Crystal, Space group, System, observed, Method, Remark, Result
VMn3Te8, "R-3m, #166", -, -, r²SCAN+rVV10, -, lattice parameter a 7.641 angstrom; cell length c 19.13 angstrom; volumetric mass density 6.367 g/cc; nearest-neighbor distance averaged over all atoms 2.704 angstrom; mean interlayer spacing ⟨d⟩ 6.378 angstrom
Co5Pt2, "C2/m, #12", -, -, DFT-PBEsol, -, average DOS within approximately ±0.2 eV of the Fermi level 1.010 states/eV per atom; spin polarization P close to the Fermi level -68.01 %; max. atomic spin moment ms 1.766 μB
silver(I) arsenate (Ag3AsO4), "P-43n, #218", "Pt incorporated on the Ag sublattice, 1/12 substitution", -, DFT-HSE06, -, substitutional energy 1.45 eV
Zr2Co2Al, "Immm, #71", "(010) face, film 10.4 angstroms in thickness", -, DFT (LDA), -, average DOS within approximately ±0.2 eV of the Fermi level 0.858 states/eV per atom
Pt2CuGa, "I4/mmm, #139", "(100) face, film 7.9 angstroms in thickness", -, DFT-HSE06, -, calculated E_gap 0.00 eV
bismuth antimonide (BiSb), "R3m, #160", -, -, DFT-HSE06, doubtful: the gap is so narrow that the bands may be crossed or inverted, calculated E_gap 0.06 eV
Ca2PtAu, "P21/m, #11", "(010) face, film 4.4 angstroms in thickness", -, DFT-r2SCAN, -, surface energy per unit area 0.91 J m-2
Nb3Ni, "Pm-3n, #223", "neutral Nb-on-Ni antisite defect, Ni-rich environment, 32 atoms per supercell", -, DFT-r2SCAN, -, E_form 0.76 eV
TiIr7, "Fm-3m, #225", "Ni incorporated on the Ir sublattice (next to 10 Ir and 2 Ti), 1/28 substitution", -, DFT-HSE06, -, substitutional energy 0.49 eV
Hf4Zr2CO2, "C2/m, #12", -, -, DFT (LDA), doubtful: it includes the strain energy of another functional's geometry, heat of formation -1.56 eV/atom
Nb2Co2SiGe, P-4m2, -, -, DFT (LDA), -, conduction-band effective mass 0.22 m_0
La3Rh2In3, "P31m, #157", "neutral In self-interstitial, 24-atom simulation cell", -, DFT-r2SCAN, -, maximum displacement of a host atom from its unrelaxed position 0.402 angstrom
AgGa2Al3, "C2/m, #12", "(010) face, film 4.3 angstroms in thickness", -, DFT (LDA), -, workfunction 4.41 eV
ZrRh6Ge4, "P-6m2, #187", -, -, TASK, -, average DOS within approximately ±0.4 eV of the Fermi level 0.416 states/eV per atom
MnRhCoZn, "F-43m, #216", "(110) face, film 4.1 angstroms in thickness", -, DFT (LDA), doubtful: it includes the strain energy of another functional's geometry, surface energy per unit area 2.69 J m-2
Ag3CuAl2, "P4mm, #99", "(110) face, film 8.6 angstroms in thickness", -, DFT-PBEsol, -, workfunction 4.53 eV
Ta8Nb, I4/mmm, "(110) surface, 7.0 Å film", -, DFT-PBEsol, -, average DOS within approximately ±0.2 eV of the Fermi level 1.409 states/eV per atom
TaZn7, "Fm-3m, #225", -, -, OFR2, -, average DOS within approximately ±0.4 eV of the Fermi level 0.325 states/eV per atom
Ca2Rh3NiGa4, "P-4m2, #115", "neutral Ga-on-Rh antisite defect (4-fold site), 30-atom simulation cell", -, DFT-r2SCAN, -, average DOS within approximately ±0.4 eV of the Fermi level 0.452 states/eV per atom
YFe2O4, "C2/m, #12", "neutral Fe self-interstitial, 28-atom cell, chemical potentials of the pure elements", -, mBEEF, doubtful: it includes the strain energy of another functional's geometry, E_form 2.43 eV
tantalum (Ta), "P63/mmc, #194", "(0001) face, film 13.7 angstroms in thickness", Ta (phase not stated): mean surface energy = 2.5 J/m² (at melting point), DFT-HSE06, doubtful: it includes the strain energy of another functional's geometry, surface energy per unit area 3.78 J m-2
KLiS, "P63/mmc, #194", "(11-20) face, film 4.2 angstroms in thickness", -, r²SCAN+D3(BJ)-ATM, -, surface energy per unit area 0.56 J m-2
W3SnS4Se4, "Pm, #6", "neutral Sn-on-W antisite defect (next to 1 S and 5 Se), 24-atom simulation cell", -, OFR2, -, average DOS within approximately ±0.4 eV of the Fermi level 0.401 states/eV per atom
Ca2Ir2InSn3, "Cm, #8", "(010) face, film 4.3 angstroms in thickness", -, DFT-r2SCAN, -, workfunction 3.62 eV